{"compound": "amorphous InGaZnO4", "system": "O atom (of a hydroxyl; neighbours Zn at 2.00 Å (which has 4 O), In at 2.17 Å (3 O); H at 0.976 Å; 0.98 Å from the defect) at interstitial H (charge -1; as a hydroxyl; nearest metals In at 2.6 Å, Zn at 2.6 Å, Ga at 2.7 Å, Ga at 2.8 Å and In at 3.0 Å)", "method": "HSE06 ΔSCF on r2SCAN geometries", "remark": "a learned potential made the glass; metals trap two of the electrons, and in HSE06 such forms are almost never as stable as charge +1; includes a lasting rearrangement of the glass; without the cell's charged background, about 0.2 eV higher per unit of positive charge", "ΔEB(O 1s) with respect to the pristine-film O average [eV]": 0.23}